| formula | space group | method | orbital moment m_L of the most magnetic atom calculated with r²SCAN [Bohr magnetons] |
|---|---|---|---|
| WFe2CoP2 | Pmn21 | r²SCAN with spin-orbit coupling in second variation | 0.065 |
| ZrCo3 | R-3m | r²SCAN with spin-orbit coupling in second variation | 0.097 |
| ZrFe4P2 | P42/mnm | r²SCAN with spin-orbit coupling in second variation | 0.056 |
| Mn2TlAs2 | I4/mmm | r²SCAN with spin-orbit coupling in second variation | 0.017 |
| NiAs-type FeSb | - | r²SCAN with spin-orbit coupling in second variation | 0.095 |
| ThFe2 | P63/mmc | r²SCAN with spin-orbit coupling in second variation | 0.011 |
| YCo4Ir | P-6m2 | r²SCAN with spin-orbit coupling in second variation | 0.120 |
| Fe7OsPt8 | I4/mmm | r²SCAN with spin-orbit coupling in second variation | 0.062 |
| MnV5Te6 | P-31m | r²SCAN with spin-orbit coupling in second variation | 0.021 |
| Fe5CoGeP2 | Pm | r²SCAN with spin-orbit coupling in second variation | 0.046 |
| FeCo3 | P4/mmm | r²SCAN with spin-orbit coupling in second variation | 0.047 |
| YFeOs | Imma | r²SCAN with spin-orbit coupling in second variation | 0.098 |
| FeCoPt2 | I4/mmm | r²SCAN with spin-orbit coupling in second variation | 0.060 |
| CoCr3Te6 | P-31c | r²SCAN with spin-orbit coupling in second variation | 0.012 |
| Fe5CoGaGe | P4/mmm | r²SCAN with spin-orbit coupling in second variation | 0.049 |
| Fe4Os | I4/mmm | r²SCAN with spin-orbit coupling in second variation | 0.090 |
| Hf3TaFe8 | P3m1 | r²SCAN with spin-orbit coupling in second variation | 0.041 |
| CaCu5-type YFe5 | - | r²SCAN with spin-orbit coupling in second variation | 0.039 |
| TaMnAl | Cmcm | r²SCAN with spin-orbit coupling in second variation | -0.005 |
| YCo5 | Imma | r²SCAN with spin-orbit coupling in second variation | 0.097 |
| Mn4FeSiB2 | I4/mcm | r²SCAN with spin-orbit coupling in second variation | 0.012 |
| Co3Pt4Sb | I4/mmm | r²SCAN with spin-orbit coupling in second variation | 0.033 |
| Hf2FeAl3 | Pmna | r²SCAN with spin-orbit coupling in second variation | 0.074 |
| FeGa | P4/mmm | r²SCAN with spin-orbit coupling in second variation | 0.057 |